DFT results

At the r2SCAN meta-GGA level, the I3 (T2) stacking fault on (0001) in hexagonal Ge in P6_3/mmc (spacing between periodic images d = 53 Å) (remark: not checked against measurements) shows a calculated Eg without the fault of 0.097 eV. At the r2SCAN meta-GGA level, an ordered alloy with Be on 1 of 16 Si sites in Si in Fd-3m (cell formula Si15Be, SG F-43m, charge 0, shear plane (111), shear direction [11-2], other σij = 0) shows a Cauchy shear stress at 1.4% shear strain of 0.54 GPa, a Cauchy shear stress at 3.5% shear strain of 1.20 GPa, a Cauchy shear stress at 7% shear strain of 2.49 GPa, a Cauchy shear stress at 10.5% shear strain of 3.74 GPa, a Cauchy shear stress at 14% shear strain of 5.02 GPa and a Cauchy shear stress at 17.5% shear strain of 6.15 GPa. At the harmonic transition-state theory on optB88-vdW//rev-vdW-DF2 level, the reaction CH3NC* → CH2NC* + H* on Al/Rh-terminated RhAl(110) (remark: the same calculation in rev-vdW-DF2 missed its lab check on barriers; the barrier may be too low, as DFT didn't follow the whole path) shows a log10(kf/s⁻¹) at 200 °C of -1.4, a log10(kf/s⁻¹) at 300 °C of 0.9, a log10(kf/s⁻¹) at 400 °C of 2.6 and a log10 of the reverse reaction rate per site in s⁻¹ at unit coverages and 300 °C of 7.6. At the r2SCAN+rVV10 level, one Rh atom on free-standing monolayer 1H-MoSe2 with one Mo vacancy (remark: not checked against measurements; leaving the opening costs more) shows a penetration barrier through the sheet from the most stable site of 4.14 eV. At the DFT-LDA level, rutile TiO2 with 2 Sc_Ti and 1 V_O per 8-f.u. cell (most stable of the arrangements considered, (001) epilayer, 0% equibiaxial strain, symmetry Imm2, ideal rutile lattice directions (a ≤ b), one domain at 0 K, strain held constant) (remark: the same calculation in r2SCAN+rVV10 missed its lab check; undoped rutile TiO2 comes out much too soft) shows a Tr(ε_static)/3 of 37.6, an out-of-plane static κ of 39.0, a static dielectric constant along a of 37.0, a static relative permittivity along the b axis of 37.0 and a c-axis static κ of 39.0. At the PBE0-D3(BJ)//ωB97X-D3(BJ) level, the gas-phase electron-impact dissociative ionization GaHFCl + e⁻ → F⁺ + GaHCl + 2e⁻ (remark: not checked against measurements) shows a thermochemical onset at 0 K of 22.70 eV. According to LDA on r2SCAN+rVV10 geometries, a free-standing (112) film of 8 cation layers cut from tetragonal (P42/nmc) ZrO2 (indexed on a 3.6 × 3.6 × 5.2 Å cell, with 4 H2O taken up on each face per 37 Å² cell) (remark: not checked against measurements; it may have no barrier to the lower form; only metastable) has an excess energy over the bulk monoclinic (P21/c) polymorph and free H2O molecules at 0 K of -258.7 meV per cation. According to r2SCAN+rVV10, bis(ethylcyclopentadienyl)ruthenium adsorbed on a full inhibitor layer of hexanethiol (bound by HexSH → C6H13S* + ½ H2; 5.7 per nm²) on clean (0001) surface of ruthenium (1.57 nm² surface unit cell) has a closest approach of the molecule's C to any inhibitor H atom of 2.62 angstrom, a vertical position of the precursor's Ru atom relative to the topmost non-hydrogen atom of the unperturbed layer, positive above of 3.9 angstrom and a total Bader charge of the adsorbed molecule of 0.01 e. At the LAK + Boltzmann transport with a constant relaxation time level, hexagonal Be2Zr in P6/mmm (geometry optimized at the r²SCAN level) (remark: the same calculation in r2SCAN missed its lab check on Hall coefficients for a constant mean free path; the lattice has imaginary phonons at 295 K in one or more functionals) shows an ordinary RH (B ∥ a, B → 0, 295 K) of 0.716 ×10⁻¹⁰ m³/C, a low-field ordinary RH (295 K, H ∥ c) of 4.02 ×10⁻¹⁰ m³/C and an ordinary Hall coefficient R0 in the weak-field limit at 295 K, averaged over directions (negative for electron-like carriers) of 1.82 ×10⁻¹⁰ m³/C. At the transition-state theory on optB88-vdW//r2SCAN+rVV10 level, the reaction [C4H9S]* + AlEt3 → Et* + [C4H9S]AlEt2 (AlEt3 = triethylaluminium) at a full inhibitor layer of butanethiol (bound by BuSH → C4H9S* + ½ H2; 5.9 per nm²) on clean (110) surface of molybdenum (1.54 nm² slab cell, gas phase at 10 Pa) (remark: not checked against measurements; from a constrained structure, not a true saddle; with estimated vibrations) shows a log10(k/s⁻¹) from the adsorbed state at 250 °C of -27.6. At the r2SCAN meta-GGA level, an O atom (bonded to 2 In and 1 Zn at 1.98 to 2.12 Å) in amorphous In-Ga-Zn-O (In:Ga:Zn = 5:1:3) (quenched structure 4, no defects) (remark: such values missed their lab check; a learned potential made the glass) shows a ¹⁷O quadrupole coupling constant (C_Q) of 5.64 MHz and an EFG tensor asymmetry of 0.73. At the B2GP-PLYP-D3(BJ)//ωB97X-D3(BJ) level, dissociative attachment of an electron to an isolated Ir(NO) molecule yielding NO⁻ and atomic Ir (remark: not checked against measurements; includes a large, rough spin-orbit shift) shows a thermochemical onset at 0 K of 3.34 eV.